{"formula": "SnGeSSe3", "case": "sheet", "xc": "GGA-PBE", "remark": "doubtful: it includes the strain energy of another functional's geometry", "energy of mixing from Sn2SSe3 and Ge2SSe3 as such sheets [meV/atom]": 13.10}